formula	space group	case	method	remark	result
tetragonal scandium aluminum indium nitride Sc8AlInN10	P4/m, #83	+4.5% shear deformation between [110] and [001]	PET-OMat-S (machine-learned potential)	-	strain energy 10.94 meV atom⁻¹; σ_shear 6.845 GPa
trigonal Mo4SSe3Te4	P3m1, #156	(0001) in-plane biaxial strain of -1.6%	PET-OMat-S+D3(BJ) (machine-learned potential)	-	strain energy 6.840 meV atom⁻¹; avg. in-plane stress (+ = tension) -3.275 GPa
wurtzite indium mononitride	-	(0001) in-plane biaxial strain of +3%	DFT-LDA	doubtful: it includes the strain energy of another functional's geometry	strain energy 25.42 meV atom⁻¹
cubic K3TeF	Pm-3m, #221	(001) in-plane biaxial strain of -1.2%	PBE+D3	doubtful	strain energy 1.347 meV atom⁻¹; avg. in-plane stress (+ = tension) -0.641 GPa
tetragonal strontium hafnium titanium oxide Sr2HfTiO6	P4/m, #83	-1.5% axial strain along [001] at fixed cross-section	SevenNet-0 (machine-learned potential)	-	strain energy 3.222 meV atom⁻¹; σ (uniaxial, tension positive) -5.338 GPa
WTi2VO8	Pmmm	-1.5% uniaxial strain along [100], other dimensions held	SevenNet-0 (machine-learned potential)	doubtful: it relaxed to a cell whose proportions differ from the given one's by over 8%	strain energy 2.579 meV atom⁻¹; σ (uniaxial, tension positive) -4.970 GPa
trigonal lithium hexafluorostannate (Li2SnF6)	P-31m, #162	uniaxial [11-20] strain of +0.5%	PW91	-	strain energy 0.082 meV atom⁻¹; σ (uniaxial, tension positive) 0.436 GPa
monoclinic In2GeSiO7	Cm, #8	+6.75% shear deformation between [001] and [010]	MACE-MPA-0 (machine-learned potential)	-	strain energy 12.74 meV atom⁻¹; σ_shear 4.662 GPa